Simulation summary

We ran DFT-PBEsol on the band of the Si-O stretch of OH bonded to Si (mixed with the bend of OH bonded to Si; motion of the slab's own bonds; 3 modes per cell) at the reacting site before the step O-H* + MoOCl4 → O-MoOCl3* + HCl on α-cristobalite SiO2(101) with 4.9 single silanols per nm² (1.6 nm² cell) (remark: not checked against measurements) and found that its infrared band strength per cell for out-of-plane polarisation is 190 km/mol.